Calculated properties

Q: What does r2SCAN+rVV10//rev-vdW-DF2 give for Ti(N(CH3)2)3Cp adsorbed on N/Ti-terminated TiN(100) (remark: the same calculation in rev-vdW-DF2 missed its lab check)?
A: The E_form vs. Ti(N(CH3)2)3Cp(g) is -1.76 eV.

Task: estimate the optB88-vdW//rev-vdW-DF2 result for a chemisorbed O atom on cyclopentadienyl-modified Ir(111) (1.2 ligands/nm²) (in-plane cell area 1.61 nm²) (remark: the same calculation in rev-vdW-DF2 missed its lab check on clean surfaces).
Answer: formation energy referenced to gas-phase H2O and H2 0.43 eV

Task: estimate the rev-vdW-DF2 result for HCOO on ethylbenzene-modified Ru(10-15) (1.8 ethylbenzene molecules nm⁻²) (1.69 nm² cell, PhEt: ethylbenzene) (remark: this method missed its lab check on clean surfaces).
Answer: E_form (ref. H2O(g), CH4(g), H2(g)) -0.25 eV

Task: estimate the rev-vdW-DF2 result for Ir(Me-amd) adsorbed on Si-terminated IrSi(011) (axes b < a < c) precovered with 15.3 Si per nm² (1.57 nm² cell, Me-amd: N,N'-dimethylacetamidinate) (remark: this method missed its lab check on clean surfaces; the surface itself rearranges; the layer rearranges into a higher form than its reference, and a lower one may exist; the layer is metastable).
Answer: formation energy ΔE_f with respect to solid iridium and gaseous CH4, NH3 and H2 1.80 eV and change in E_ads with respect to the pristine surface (positive = less strongly bound) -1.49 eV